DFT results

monoclinic LiW8Si16N32 (Cm) by DFT-r2SCAN -> E_form -1.07 eV atom⁻¹